We ran r²SCAN molecular dynamics on the tellurium recoil atom in antimony telluride (Sb$_{2}$Te$_{3}$) (tetradymite structure, PKA bonded to 3 Sb, 140-atom supercell at 0 K, r2SCAN+rVV10 lattice constants, recoil direction [-1 0.34 0.66 -0.45], 100° off the nearest bond direction, impact parameter 1.7 Å to the Te atom 3.5 Å ahead) (remark: not checked against measurements; the damage lies in a narrow window, as a stronger kick left none; from the kinematics of one head-on collision with a free atom) and found that its E$_{min}$ of Xe ions to transfer E$_{d}$ (any surviving defect) is 16.4 eV and its threshold electron energy for any lasting knock-on damage is 601 keV.
We ran r²SCAN on HSE06 geometries on B on Al's site next to Ga on Al's site in wurtzite AlN [P63mc] (charge +1, spin 1/2, about C1 symmetry, nucleus: N with 4 Al at 1.87 to 1.90 Å, 2.9 Å from the atom with the most spin, the lower in isotropic coupling's size of 2 such) (remark: in a test radical the isotropic part was over 25% off the all-electron value) and found that its a$_{iso}$(¹⁴N) is 4.50 MHz and its ¹⁴N dipolar HFCC A$_{dip}$ (A∥ = A$_{iso}$ + 2A_dip) is 2.54 MHz.